DFT results

Formula & System & Method & Remark & Result \\
\hline
Si_Ti at the coincidence-site interface between C54 TiSi2(001) and wz-AlN(000-1) terminated by N & 1 antisite/0.79 nm², supercell matching 4:9 surface cells, rotation θ = 0.1°, ε(AlN) = 2.5%, 1.9%, with a < b < c & r2SCAN & not checked against measurements; an idealized interface, with no sites tried inside the AlN & segregation energy at the most stable site, relative to a substitutional site in bulk TiSi2 (negative = favorable segregation) -2.97 eV \\
substitutional Al on the Si site at the coherent C54 TiSi2(001)/O-terminated α-quartz SiO2(0001) interface & substituting on the most compressed Si site, one solute atom per 0.59 nm², matched at 1:1 surface cells, rotated by 0.1°, SiO2 strained by -2.9% and -3.4%, with a the shortest axis and c the longest & r2SCAN & not checked against measurements; an idealized interface, with no sites tried inside the SiO2 & bulk-to-segregation-site energy difference for the solute, substitutional in bulk TiSi2 as reference (negative = exothermic segregation) -1.35 eV \\
C54 TiSi2(001)/3C-SiC(111) (Si-terminated) coincidence interface with W at a substitutional Si site & substituting on the most compressed Si site, one solute atom per 0.59 nm², matched at 3:7 surface cells, rotated by 10.7°, SiC strained by 1.6% and 1%, with a the shortest axis and c the longest & r2SCAN & not checked against measurements; an idealized interface, with no sites tried inside the SiC & bulk-to-segregation-site energy difference for the solute, substitutional in bulk TiSi2 as reference (negative = exothermic segregation) -1.77 eV \\
Co substituting for Ti at the (113) twin boundary in C54 TiSi2 & substituting on the most open Ti site, one solute atom per 0.72 nm², with a the shortest axis and c the longest & r2SCAN & not checked against measurements & bulk-to-segregation-site energy difference for the solute, substitutional in bulk TiSi2 as reference (negative = exothermic segregation) -0.93 eV \\